tetragonal AgZn2GaS4 [No. 121] by r2SCAN → directional harmonic mean hole mass ⟨1/mh*⟩⁻¹ 0.602 m_e
monoclinic ordered Sn0.5Ge0.5Se2 [No. 15], 2D slab, layer number N = 1 by rVV10 (remark: doubtful: the gap is so narrow that the bands may be inverted) → directional harmonic mean hole mass ⟨1/mh*⟩⁻¹ 0.337 m_e
triclinic GaPTe2Se2 [No. 1] by PBEsol → directional harmonic mean hole mass ⟨1/mh*⟩⁻¹ 0.255 m_e, G_Hill 12.49 GPa, Hill Young's modulus EH 31.32 GPa, polycrystalline Poisson's ratio ν (Hill average) 0.254, longitudinal wave speed cL in a polycrystal 2.740 km s⁻¹, S-wave velocity of the polycrystalline material 1.574 km s⁻¹
ScSCl [Pmmn], sheet, 1 layer by TASK → directional harmonic mean hole mass ⟨1/mh*⟩⁻¹ 0.511 m_e
rhombohedral SiSbTe3 [No. 148] by LMBJ → directional harmonic mean hole mass ⟨1/mh*⟩⁻¹ 0.429 m_e
monoclinic ordered GaSe0.5S0.5 [No. 6], 2D slab, layer number N = 1 by rVV10 (remark: doubtful) → directional harmonic mean hole mass ⟨1/mh*⟩⁻¹ 2.803 m_e
tetragonal CaTeMoO6 [No. 113] by rev-vdW-DF2 (remark: doubtful) → directional harmonic mean hole mass ⟨1/mh*⟩⁻¹ 2.506 m_e
rhombohedral AlPSe3 [No. 146], 2D slab, layer count 2 by vdW-DF3-opt2 → directional harmonic mean hole mass ⟨1/mh*⟩⁻¹ 0.361 m_e
rhombohedral CaHgBr2 [No. 166] by r2SCAN → directional harmonic mean hole mass ⟨1/mh*⟩⁻¹ 1.750 m_e, G_Hill 5.06 GPa, Hill Young's modulus EH 12.73 GPa, elastic constant C11 25.64 GPa, elastic constant C12 5.90 GPa
MnPd2O6 [P-31m], sheet, 2 layers by rVV10 → directional harmonic mean hole mass ⟨1/mh*⟩⁻¹ 3.638 m_e, largest single-site spin moment (m_max) 2.540 Bohr magnetons
Na2PtTe2 [Cmc21] by r2SCAN → directional harmonic mean hole mass ⟨1/mh*⟩⁻¹ 0.774 m_e
tetragonal Ti3Ni4Bi4 [No. 121] by PBEsol → directional harmonic mean hole mass ⟨1/mh*⟩⁻¹ 0.802 m_e